With r2SCAN meta-GGA, we obtain for KNaGdScS4 in No. 14 a V/N of 23.1 Å³/atom.
Calculations on CdZnAs4 in No. 7 with HSE06 hybrid DFT yield a calculated minimum vertical gap between the valence and conduction bands of 1.62 eV.